Simulation summary

## a-Si₃N₄ with an areal density of 4.3 per nm² for NH₂ and 4.3 per nm² for NH, HfCl4 adsorbed on a full inhibitor layer of butyltrihydroxysilane (bound by Si(nBu)(OH)3 + NH2* → SiC4H11O3* + NH3; 3.4 per nm²), less one molecule per cell,, A = 1.16 nm² per cell
transition-state theory on r2SCAN+rVV10 results
remark: not checked against measurements; one patch of a glass that a learned potential made; the reference layer relaxed to a lower form; the slab has a lower form; with estimated vibrations
Arrhenius parameter Ea of molecular desorption at 250 °C: 1.75 eV
log10 of the pre-exponential factor for molecular desorption in s⁻¹ at 250 °C: 18.8
lg(k_des/s⁻¹), molecular desorption, T = 150 °C: -2.0
lg(k_des/s⁻¹), molecular desorption, T = 250 °C: 2.0
lg(k_des/s⁻¹), molecular desorption, T = 350 °C: 4.7

## Cu(111) (clean surface), HfCl4 adsorbed on a full inhibitor layer of iodoethane (bound by EtI → C2H5* + I*; 2.7 per nm²), A = 1.48 nm² per cell
transition-state theory on r2SCAN+rVV10 results
remark: not checked against measurements; the inhibitors move aside, over an unknown barrier; with estimated vibrations
Arrhenius parameter Ea of molecular desorption at 250 °C: 0.46 eV
log10 of the pre-exponential factor for molecular desorption in s⁻¹ at 250 °C: 16.8
lg(k_des/s⁻¹), molecular desorption, T = 150 °C: 11.4
lg(k_des/s⁻¹), molecular desorption, T = 250 °C: 12.4

## clean (100) surface of TiN, Mo(C6H6)2 adsorbed on a full inhibitor layer of acetic acid (bound by AcOH → C2H3O2* + ½ H2; 5.6 per nm²), A = 1.78 nm² per cell
transition-state theory on r2SCAN+rVV10 results
remark: not checked against measurements; a structure isn't fully relaxed; with estimated vibrations
Arrhenius parameter Ea of molecular desorption at 250 °C: 0.47 eV
log10 of the pre-exponential factor for molecular desorption in s⁻¹ at 250 °C: 16.4
lg(k_des/s⁻¹), molecular desorption, T = 150 °C: 10.8
lg(k_des/s⁻¹), molecular desorption, T = 250 °C: 11.9
lg(k_des/s⁻¹), molecular desorption, T = 350 °C: 12.6

## model native oxide of Mo: a-MoO₃, 4.1 OH nm⁻², HfCl4 adsorbed on a full inhibitor layer of butylphosphonic acid (bound by BuPO3H2 + OH* → PC4H10O3* + H2O; 3.4 per nm²), A = 1.46 nm² per cell
transition-state theory on rev-vdW-DF2//r2SCAN+rVV10 results
remark: not checked against measurements; a structure isn't fully relaxed; one patch of a glass that a learned potential made; with estimated vibrations
Arrhenius parameter Ea of molecular desorption at 250 °C: 0.99 eV
lg(k_des/s⁻¹), molecular desorption, T = 150 °C: 6.0
lg(k_des/s⁻¹), molecular desorption, T = 250 °C: 8.3
lg(k_des/s⁻¹), molecular desorption, T = 350 °C: 9.8

## Ru(0001) (clean surface), TiCl4 adsorbed on a full inhibitor layer of bis(dimethylamino)dimethylsilane (bound by SiMe2(NMe2)2 → SiC6H17N2* + ½ H2; 1.9 per nm²), less one molecule per cell,, A = 1.57 nm² per cell
transition-state theory on r2SCAN+rVV10 results
remark: not checked against measurements; with estimated vibrations
Arrhenius parameter Ea of molecular desorption at 250 °C: 3.47 eV
log10 of the pre-exponential factor for molecular desorption in s⁻¹ at 250 °C: 17.5
lg(k_des/s⁻¹), molecular desorption, T = 150 °C: -23.8
lg(k_des/s⁻¹), molecular desorption, T = 250 °C: -15.9
lg(k_des/s⁻¹), molecular desorption, T = 350 °C: -10.5

## Cu₂O(100) surface bearing 5.6 bridging OH groups per nm², representing the native oxide of copper, tricarbonyl(trimethylenemethane)ruthenium adsorbed on a full inhibitor layer of acetylacetone (enol) (bound by Hacac + OH* → C5H7O2* + H2O; 2.8 per nm²), less one molecule per cell,, A = 1.43 nm² per cell
transition-state theory on r2SCAN+rVV10 results
remark: not checked against measurements; with estimated vibrations
Arrhenius parameter Ea of molecular desorption at 250 °C: 0.53 eV
log10 of the pre-exponential factor for molecular desorption in s⁻¹ at 250 °C: 17.6
lg(k_des/s⁻¹), molecular desorption, T = 150 °C: 11.2
lg(k_des/s⁻¹), molecular desorption, T = 250 °C: 12.5

## amorphous TiO2 with 4.1 OH per nm², methoxo(methyl)bis(methylcyclopentadienyl)hafnium adsorbed, 1.46 nm² cell
transition-state theory on rev-vdW-DF2//r2SCAN+rVV10 results
remark: not checked against measurements; one patch of a glass that a learned potential made
Arrhenius parameter Ea of molecular desorption at 250 °C: 1.17 eV
lg(k_des/s⁻¹), molecular desorption, T = 150 °C: 8.0
lg(k_des/s⁻¹), molecular desorption, T = 250 °C: 10.6
lg(k_des/s⁻¹), molecular desorption, T = 350 °C: 12.4

## amorphous HfO2 with 6.7 OH per nm², butylamine adsorbed, 1.19 nm² cell
transition-state theory on HSE06-D3(BJ)//r2SCAN+rVV10 results
remark: not checked against measurements; one patch of a glass that a learned potential made
Arrhenius parameter Ea of molecular desorption at 250 °C: 1.44 eV
lg(k_des/s⁻¹), molecular desorption, T = 150 °C: 1.0
lg(k_des/s⁻¹), molecular desorption, T = 250 °C: 4.3
lg(k_des/s⁻¹), molecular desorption, T = 350 °C: 6.5
lg(k_des/s⁻¹), molecular desorption, T = 450 °C: 8.1

## methylated amorphous SiO2 (a model of SiOCH), with 2.8 Si-CH3 and 1.4 OH per nm², bis(ethylcyclopentadienyl)ruthenium adsorbed on a full inhibitor layer of 1,3-diisopropylimidazol-2-ylidene (bound by IiPr + H* → C9H17N2*; 0.7 per nm²), 1.45 nm² cell
transition-state theory on HSE06-D3(BJ)//r2SCAN+rVV10 results
remark: not checked against measurements; one patch of a glass that a learned potential made; the slab may have a lower form; with estimated vibrations
Arrhenius parameter Ea of molecular desorption at 250 °C: 0.78 eV
lg(k_des/s⁻¹), molecular desorption, T = 150 °C: 8.9
lg(k_des/s⁻¹), molecular desorption, T = 250 °C: 10.7
lg(k_des/s⁻¹), molecular desorption, T = 350 °C: 11.9

## W(110) (clean surface), tetrakis(dimethylamido)hafnium adsorbed on a full inhibitor layer of hexanethiol (bound by HexSH → C6H13S* + ½ H2; 6.1 per nm²), less one molecule per cell,, A = 1.48 nm² per cell
transition-state theory on r2SCAN+rVV10 results
remark: not checked against measurements; the reference layer relaxed to a lower form; with estimated vibrations
Arrhenius parameter Ea of molecular desorption at 250 °C: 0.64 eV
log10 of the pre-exponential factor for molecular desorption in s⁻¹ at 250 °C: 19.1
lg(k_des/s⁻¹), molecular desorption, T = 150 °C: 11.5
lg(k_des/s⁻¹), molecular desorption, T = 250 °C: 12.9

## Mo(110) (clean surface), bis(ethylbenzene)molybdenum adsorbed on a full inhibitor layer of ethanol (bound by EtOH → C2H5O* + ½ H2; 5.9 per nm²), less one molecule per cell,, A = 1.54 nm² per cell
transition-state theory on r2SCAN+rVV10 results
remark: not checked against measurements; the reference layer relaxed to a lower form; with estimated vibrations
Arrhenius parameter Ea of molecular desorption at 250 °C: 0.68 eV
log10 of the pre-exponential factor for molecular desorption in s⁻¹ at 250 °C: 18.4
lg(k_des/s⁻¹), molecular desorption, T = 150 °C: 10.3
lg(k_des/s⁻¹), molecular desorption, T = 250 °C: 11.8
lg(k_des/s⁻¹), molecular desorption, T = 350 °C: 12.9

## a-Al₂O₃ slab with 7.2 surface OH per nm², 1-octanethiol adsorbed, A = 2.22 nm² per cell
transition-state theory on ωB97M-V//r2SCAN+rVV10 results
remark: not checked against measurements; one patch of a glass that a learned potential made; the slab has a lower form
Arrhenius parameter Ea of molecular desorption at 250 °C: 1.26 eV
lg(k_des/s⁻¹), molecular desorption, T = 150 °C: 4.4
lg(k_des/s⁻¹), molecular desorption, T = 250 °C: 7.3
lg(k_des/s⁻¹), molecular desorption, T = 350 °C: 9.2
lg(k_des/s⁻¹), molecular desorption, T = 450 °C: 10.6

## a-Ta₂O₅ slab with 4.7 surface OH per nm², bis(ethylcyclopentadienyl)ruthenium adsorbed on a full inhibitor layer of butanethiol (bound by BuSH + OH* → C4H9S* + H2O; 3.1 per nm²), A = 1.27 nm² per cell
transition-state theory on ωB97M-V//r2SCAN+rVV10 results
remark: not checked against measurements; one patch of a glass that a learned potential made; the slab has a lower form; with estimated vibrations
Arrhenius parameter Ea of molecular desorption at 250 °C: 0.89 eV
lg(k_des/s⁻¹), molecular desorption, T = 150 °C: 7.6
lg(k_des/s⁻¹), molecular desorption, T = 250 °C: 9.7
lg(k_des/s⁻¹), molecular desorption, T = 350 °C: 11.0

## clean C54-TiSi₂(001) surface, HfCl4 adsorbed on a full inhibitor layer of 3-hexyne (bound by hexyne → C6H9* + H*; 2.6 per nm²), less one molecule per cell,, A = 1.57 nm² per cell
transition-state theory on optB88-vdW//r2SCAN+rVV10 results
remark: not checked against measurements; the slab has a lower form; with estimated vibrations
Arrhenius parameter Ea of molecular desorption at 250 °C: 3.06 eV
lg(k_des/s⁻¹), molecular desorption, T = 150 °C: -18.8
lg(k_des/s⁻¹), molecular desorption, T = 250 °C: -11.9
lg(k_des/s⁻¹), molecular desorption, T = 350 °C: -7.1